First-principles data

## silicon boron aluminum yttrium oxynitride glass (Si0.54B0.21Al0.16Y0.09O0.76N0.674)
r²SCAN+rVV10 results
remark: a learned potential made the glass
mean Born charge of Al: 2.81 e
mean Born charge of B: 2.05 e
mean Born charge of N: -2.22 e
mean Born charge of O: -1.92 e
mean Born charge of Si: 3.22 e
mean Born charge of Y: 3.62 e

## Ti0.73Ta0.14Zn0.13Ox glass
r²SCAN+rVV10 results
remark: a learned potential made the glass
mean Born charge of O: -2.59 e
mean Born charge of Ta: 6.34 e
mean Born charge of Ti: 5.24 e
mean Born charge of Zn: 2.42 e

## As–Te–Se glass (15 at.% As, 34 at.% Te and 51 at.% Se)
r²SCAN+rVV10 results
remark: a learned potential made the glass
mean Born charge of As: 1.71 e
mean Born charge of Se: -0.93 e
mean Born charge of Te: 0.65 e

## silicon aluminum yttrium oxynitride glass (Si0.81Al0.12Y0.07O0.487N0.945)
r²SCAN+rVV10 results
remark: a learned potential made the glass
mean Born charge of Al: 2.77 e
mean Born charge of N: -2.36 e
mean Born charge of O: -2.02 e
mean Born charge of Si: 3.23 e
mean Born charge of Y: 3.69 e

## amorphous Zr61Al39 oxynitride with 44% N
r²SCAN+rVV10 results
remark: a learned potential made the glass
mean Born charge of Al: 2.88 e
mean Born charge of N: -3.06 e
mean Born charge of O: -2.50 e
mean Born charge of Zr: 4.83 e

## silicon zirconium strontium magnesium oxynitride glass (Si0.56Zr0.23Sr0.16Mg0.05O0.648N0.761)
r²SCAN+rVV10 results
remark: a learned potential made the glass
mean Born charge of Mg: 2.03 e
mean Born charge of N: -2.56 e
mean Born charge of O: -2.16 e
mean Born charge of Si: 3.21 e
mean Born charge of Sr: 2.58 e
mean Born charge of Zr: 4.44 e

## In–Ge–Se glass (12 at.% In, 16 at.% Ge and 72 at.% Se)
r²SCAN+rVV10 results
remark: a learned potential made the glass
mean Born charge of Ge: 2.46 e
mean Born charge of In: 2.92 e
mean Born charge of Se: -1.03 e

## Ge–Te–Se glass (16 at.% Ge, 63 at.% Te and 21 at.% Se)
r²SCAN+rVV10 results
remark: a learned potential made the glass
mean Born charge of Ge: 2.34 e
mean Born charge of Se: -1.50 e
mean Born charge of Te: -0.09 e